DFT results

interstitial H near the interface of SiO2 on Si0.75Ge0.25(001) strained to Si, 6.8 Å into the Si0.75Ge0.25 from interface 2, bonded to 1 Ge + 1 Si at charge +1, bonded to 1 Si at charge -1 / HISS (remark: one site in one model; its depth differs with its charge; the same calculation in HSE06 missed its lab check) / +1/-1 trap level above the Si0.75Ge0.25 valence band edge: 0.72 eV